First-principles data

crystal  case  functional  remark  impurity segregation energy with respect to the substitutional position in bulk Al (negative = attractive) [eV]
Bi at the Σ5 (210)[001] symmetric tilt grain boundary in fcc Al  substituting on the most compressed Al site, one solute atom per 0.89 nm²  r2SCAN  this method missed its lab check  -0.07